First-principles data

Compound, Symmetry, Case, Functional, Remark, Change in net spin moment caused by a single vacancy [μB]
HfV11O18, P1, neutral O vacancy, r2SCAN, -, -0.23
In2Ga3Sb3As2, Imm2, neutral In vacancy, r²SCAN+rVV10, -, 0.00
Li2NiHfO4, P4122, neutral O vacancy, r²SCAN+U, -, 0.00
HfW4Te8, F-43m, neutral Te vacancy, r²SCAN+rVV10, -, 0.00
Zr15Ag2Hg2Sb, R-3m, neutral Hg vacancy, r²SCAN+rVV10, -, 0.00
PtAuSe4, P2/m, neutral Se vacancy, r²SCAN+D4, -, 0.00
Sr2RuTaO6, P21/c, neutral O vacancy, r2SCAN, -, 0.00
Li3BiZn2O6, C2/m, neutral O vacancy, r2SCAN, -, 0.00
Pt3Cd7, I4/mmm, neutral Pt vacancy, r2SCAN, -, 0.00
CoNbO4, P2/c, neutral O vacancy, r2SCAN, -, 0.00
Ta2Fe3Co4Pd9, P4/mmm, neutral Co vacancy, r2SCAN, -, -2.37
Ge4SeS3, P-1, neutral Se vacancy, r²SCAN+rVV10, -, 0.00
Li7BiS2, Pnma, neutral S vacancy, r²SCAN+rVV10, -, 0.00
Cs2AgVTeS3, Cc, neutral Ag vacancy, r²SCAN+rVV10, -, 0.00
Nb36O37, Cmmm, neutral O vacancy, r2SCAN, -, 0.00
Ca8Au3Si12, P2, neutral Ca vacancy, r2SCAN, -, 0.00
Y4O3N2, Cmcm, neutral N vacancy, r2SCAN, -, 0.00
Ta5CN4, P63/mmc, neutral C vacancy, r2SCAN, -, 0.00
Sc6Al4N3, P4/mmm, neutral Al vacancy, r2SCAN, -, 0.40
Tm15Co16Ni17, F-43m, neutral Ni vacancy, r2SCAN, 4f moments left out, -0.40
MgPt3Cu2, Cmmm, neutral Mg vacancy, r2SCAN, -, 0.00
SiC (silicon carbide), P-3m1, neutral Si vacancy, r2SCAN, -, 0.44
RbGeB3O7, Pna21, neutral Ge vacancy, r2SCAN, -, 0.00
LiCoV4O8, R3m, neutral O vacancy, r2SCAN, -, 0.07
CsPdSe, P21/c, neutral Se vacancy, r2SCAN, -, 1.94
Gd3Al5O12 garnet, -, neutral Al vacancy, r2SCAN, -, 1
ZnBeS2, Pmc21, neutral Zn vacancy, r2SCAN, -, 1.75
FePt3Sb3As3Te2, P21, neutral Sb vacancy, r²SCAN+rVV10, -, 0.98
Ca2WTeO8, Pnc2, neutral O vacancy, r2SCAN, -, 0.00
Cu2W4O11Te2, Ccce, neutral O vacancy, r2SCAN, -, 0.00
K3WAsSe3, Pnma, neutral Se vacancy, r2SCAN, -, 0.00
MgTiPt2, Fm-3m, neutral Mg vacancy, r2SCAN, -, 0.00